Simulation summary

r2SCAN+rVV10//rev-vdW-DF2 run on Al/Rh-terminated RhAl(110) with adsorbed CH3CHCHC(CH3)O (remark: the same calculation in rev-vdW-DF2 missed its lab check on binding energies) finished: harmonic Gibbs free energy of adsorption at 10 Pa and 200 °C = -0.46 eV, harmonic Gibbs free energy of adsorption at 10 Pa and 300 °C = -0.16 eV, harmonic Gibbs free energy of adsorption at 10 Pa and 400 °C = 0.14 eV
r2SCAN+rVV10//rev-vdW-DF2 run on AlCl2I adsorbate on Al3Ta(110), Al-terminated (remark: the same calculation in rev-vdW-DF2 missed its lab check on binding energies) finished: harmonic Gibbs free energy of adsorption at 10 Pa and 200 °C = -1.20 eV, harmonic Gibbs free energy of adsorption at 10 Pa and 300 °C = -0.93 eV, harmonic Gibbs free energy of adsorption at 10 Pa and 400 °C = -0.66 eV
optB88-vdW//rev-vdW-DF2 run on CH4 adsorbed on Si-terminated tetragonal MoSi2(112) (remark: the same calculation in rev-vdW-DF2 missed its lab check on binding energies) finished: harmonic Gibbs free energy of adsorption at 10 Pa and 200 °C = 0.61 eV, harmonic Gibbs free energy of adsorption at 10 Pa and 300 °C = 0.76 eV, harmonic Gibbs free energy of adsorption at 10 Pa and 400 °C = 0.91 eV
RPBE//rev-vdW-DF2 run on SiCl2 adsorbed on Si/Ti-terminated C54-TiSi2(131) (axes a < b < c) (remark: the same calculation in rev-vdW-DF2 missed its lab check on binding energies; some starts fell apart, so it may be short-lived) finished: harmonic Gibbs free energy of adsorption at 10 Pa and 200 °C = -1.19 eV, harmonic Gibbs free energy of adsorption at 10 Pa and 300 °C = -0.93 eV, harmonic Gibbs free energy of adsorption at 10 Pa and 400 °C = -0.67 eV
optB88-vdW//rev-vdW-DF2 run on Hacac on Mo(321), Hacac: acetylacetone (enol) (remark: the same calculation in rev-vdW-DF2 missed its lab check on binding energies) finished: harmonic Gibbs free energy of adsorption at 10 Pa and 200 °C = -1.47 eV, harmonic Gibbs free energy of adsorption at 10 Pa and 300 °C = -1.18 eV, harmonic Gibbs free energy of adsorption at 10 Pa and 400 °C = -0.89 eV
r2SCAN+rVV10//rev-vdW-DF2 run on CH3CHNCH3 on Ru/Si-terminated RuSi(110) (CsCl prototype) (remark: the same calculation in rev-vdW-DF2 missed its lab check on binding energies) finished: harmonic Gibbs free energy of adsorption at 10 Pa and 200 °C = 0.05 eV, harmonic Gibbs free energy of adsorption at 10 Pa and 300 °C = 0.30 eV, harmonic Gibbs free energy of adsorption at 10 Pa and 400 °C = 0.54 eV
rev-vdW-DF2 run on Al/Co-terminated CoAl(110) with adsorbed NO (remark: this method missed its lab check on binding energies) finished: harmonic Gibbs free energy of adsorption at 10 Pa and 200 °C = -1.50 eV, harmonic Gibbs free energy of adsorption at 10 Pa and 300 °C = -1.25 eV, harmonic Gibbs free energy of adsorption at 10 Pa and 400 °C = -1.01 eV
r2SCAN+rVV10//rev-vdW-DF2 run on SiH3I on Si-terminated RhSi(011) (MnP prototype, axes b < a < c) (remark: the same calculation in rev-vdW-DF2 missed its lab check on binding energies; a pose with a barely broken bond is lower; some starts fell apart, so it may be short-lived) finished: harmonic Gibbs free energy of adsorption at 10 Pa and 200 °C = 0.28 eV, harmonic Gibbs free energy of adsorption at 10 Pa and 300 °C = 0.53 eV, harmonic Gibbs free energy of adsorption at 10 Pa and 400 °C = 0.79 eV
optB88-vdW//rev-vdW-DF2 run on AlClF2 adsorbate on RuAl(100), Al-terminated (remark: the same calculation in rev-vdW-DF2 missed its lab check on binding energies) finished: harmonic Gibbs free energy of adsorption at 10 Pa and 200 °C = -1.48 eV, harmonic Gibbs free energy of adsorption at 10 Pa and 300 °C = -1.21 eV, harmonic Gibbs free energy of adsorption at 10 Pa and 400 °C = -0.94 eV
RPBE//rev-vdW-DF2 run on HN(CH3)2 adsorbed on Mo/N-terminated β-Mo2N(001) (remark: the same calculation in rev-vdW-DF2 missed its lab check on binding energies) finished: harmonic Gibbs free energy of adsorption at 10 Pa and 200 °C = 0.77 eV, harmonic Gibbs free energy of adsorption at 10 Pa and 300 °C = 1.03 eV, harmonic Gibbs free energy of adsorption at 10 Pa and 400 °C = 1.28 eV
optB88-vdW//rev-vdW-DF2 run on cyclo-CH(SiH3)CHCHCHCH adsorbed on the Ni/Si-terminated NiSi(111) surface (remark: the same calculation in rev-vdW-DF2 missed its lab check on binding energies) finished: harmonic Gibbs free energy of adsorption at 10 Pa and 200 °C = -0.26 eV, harmonic Gibbs free energy of adsorption at 10 Pa and 300 °C = 0.04 eV, harmonic Gibbs free energy of adsorption at 10 Pa and 400 °C = 0.35 eV
optB88-vdW//rev-vdW-DF2 run on CH3OH adsorbed on the Rh(111) surface (remark: the same calculation in rev-vdW-DF2 missed its lab check on binding energies) finished: harmonic Gibbs free energy of adsorption at 10 Pa and 200 °C = 0.48 eV, harmonic Gibbs free energy of adsorption at 10 Pa and 300 °C = 0.71 eV, harmonic Gibbs free energy of adsorption at 10 Pa and 400 °C = 0.93 eV
optB88-vdW//rev-vdW-DF2 run on C2H6 adsorbate on Al3Ti(110), Al-terminated (remark: the same calculation in rev-vdW-DF2 missed its lab check on binding energies) finished: harmonic Gibbs free energy of adsorption at 10 Pa and 200 °C = 0.68 eV, harmonic Gibbs free energy of adsorption at 10 Pa and 300 °C = 0.86 eV, harmonic Gibbs free energy of adsorption at 10 Pa and 400 °C = 1.04 eV
RPBE//rev-vdW-DF2 run on AlH2(hfac) adsorbed on Ru(0001), hfac: hexafluoroacetylacetonate (remark: the same calculation in rev-vdW-DF2 missed its lab check on binding energies; some starts fell apart, so it may be short-lived) finished: harmonic Gibbs free energy of adsorption at 10 Pa and 200 °C = 0.15 eV, harmonic Gibbs free energy of adsorption at 10 Pa and 300 °C = 0.46 eV, harmonic Gibbs free energy of adsorption at 10 Pa and 400 °C = 0.77 eV
optB88-vdW//rev-vdW-DF2 run on AlCl adsorbed on the Ni(111) surface (remark: the same calculation in rev-vdW-DF2 missed its lab check on binding energies) finished: harmonic Gibbs free energy of adsorption at 10 Pa and 200 °C = -1.74 eV, harmonic Gibbs free energy of adsorption at 10 Pa and 300 °C = -1.51 eV, harmonic Gibbs free energy of adsorption at 10 Pa and 400 °C = -1.28 eV
rev-vdW-DF2 run on BH2N(C(CH3)(NCH3))(CH3)/Ir(111) (remark: this method missed its lab check on binding energies; a bond is so stretched that an adsorbate may be little more than its pieces; some starts fell apart, so it may be short-lived) finished: harmonic Gibbs free energy of adsorption at 10 Pa and 200 °C = -1.31 eV, harmonic Gibbs free energy of adsorption at 10 Pa and 300 °C = -0.96 eV, harmonic Gibbs free energy of adsorption at 10 Pa and 400 °C = -0.63 eV